Computed values

DFT (PBEsol) gives MgZnAg4Si2S8 in Amm2 an enthalpy of formation of -0.56 eV atom⁻¹.

r2SCAN meta-GGA gives SrRh2O6 in P-31m an enthalpy of formation of -1.36 eV atom⁻¹.

N12 predicts that SrCaSiGeN2 in Pm has an enthalpy of formation of -0.56 eV atom⁻¹.

DFT (PBEsol) gives La5InSc2O12 in P1 an enthalpy of formation of -3.26 eV atom⁻¹.

HSE06 hybrid DFT predicts that Mg3CdSeTe3 in Amm2 has an enthalpy of formation of -0.98 eV atom⁻¹.

r2SCAN meta-GGA predicts that HfNb2MoO6 in R3 (remark: doubtful) has an enthalpy of formation of -2.44 eV atom⁻¹.

DFT (PBEsol) gives B5N4P in Imm2 an enthalpy of formation of -0.86 eV atom⁻¹.

r²SCAN+SOC gives Y6Al2N in Fm-3m (remark: doubtful: it includes the strain energy of another functional's geometry) an enthalpy of formation of -0.65 eV atom⁻¹.

optB88-vdW gives ZrNb5Au2 in P-4m2 (remark: doubtful: it includes the strain energy of another functional's geometry) an enthalpy of formation of -0.12 eV atom⁻¹.

SevenNet-l3i5 (machine-learned potential) predicts that Zn2In2PNO2 in Pm has an enthalpy of formation of -0.64 eV atom⁻¹.

PET-OMat-S (machine-learned potential) predicts that Ca2Pt3InAl4 in P-4m2 has an enthalpy of formation of -0.82 eV atom⁻¹.

r²SCAN+SOC gives La3Y2 in R-3m an enthalpy of formation of 0.02 eV atom⁻¹.

r2SCAN meta-GGA predicts that Ca2Al2O5 in Ima2 has an enthalpy of formation of -3.35 eV atom⁻¹. When Ca2Al2O5 (amorphous) is measured, the formation enthalpy is -695 kcal/mol (298 K, glass).

vdW-DF2 predicts that Zr2Ni4InGa in P-3m1 (remark: doubtful: it includes the strain energy of another functional's geometry) has an enthalpy of formation of -0.34 eV atom⁻¹.

r2SCAN meta-GGA gives Cs3KAg2Sb2 in Pm an enthalpy of formation of -0.50 eV atom⁻¹.

rVV10 gives MgPt2Si2 in C2/m (remark: doubtful: it includes the strain energy of another functional's geometry) an enthalpy of formation of -0.58 eV atom⁻¹.

r2SCAN meta-GGA predicts that CdCu2O3 in Pmmn has an enthalpy of formation of -0.88 eV atom⁻¹.

AM05 predicts that Ag2Zn3Ga2 in C2/m (remark: doubtful: it includes the strain energy of another functional's geometry) has an enthalpy of formation of 0.00 eV atom⁻¹.

PBEsol+D3(BJ) predicts that Li3PSe4 in I-42m (remark: doubtful: it relaxed to a cell whose proportions differ from the given one's by over 8%) has an enthalpy of formation of -0.71 eV atom⁻¹.

PET-OMat-S (machine-learned potential) gives CrIr2Pd in R-3m an enthalpy of formation of -0.10 eV atom⁻¹.

PET-OMat-S (machine-learned potential) gives Nb4Pd3PtGe4 in Pm an enthalpy of formation of -0.52 eV atom⁻¹.

r2SCAN meta-GGA gives RuAl3 in P42/mnm an enthalpy of formation of -0.53 eV atom⁻¹.

MACE-MPA-0 (machine-learned potential) gives ScZrS in P4/nmm an enthalpy of formation of -1.19 eV atom⁻¹.

DFT-LDA gives IrAl3 in P42/mnm (remark: doubtful: it includes the strain energy of another functional's geometry) an enthalpy of formation of -0.57 eV atom⁻¹.

r²SCAN+rVV10 gives Nb8Ge in Fmmm an enthalpy of formation of -0.09 eV atom⁻¹.

MACE-MPA-0 (machine-learned potential) gives FeCoNi2Pt4 in I4/mmm an enthalpy of formation of -0.15 eV atom⁻¹.

HSE06 hybrid DFT gives Mg3RhGa2 in Immm (remark: doubtful: it includes the strain energy of another functional's geometry) an enthalpy of formation of -0.40 eV atom⁻¹.

MACE-MPA-0 (machine-learned potential) gives Nb4V3C2N5 in Imm2 an enthalpy of formation of -0.83 eV atom⁻¹.

r²SCAN+D3(BJ)-ATM gives Sr4HfTi3O11 in Pm (remark: doubtful: it includes the strain energy of another functional's geometry) an enthalpy of formation of -3.39 eV atom⁻¹.

r²SCAN+rVV10 predicts that MnPdPtO6 in P312 has an enthalpy of formation of -1.03 eV atom⁻¹.

r2SCAN meta-GGA gives CsRbAu2 in Amm2 an enthalpy of formation of -0.35 eV atom⁻¹.

HSE06 hybrid DFT predicts that Pb2Cd6Se4Te3S in Fmm2 has an enthalpy of formation of -0.57 eV atom⁻¹.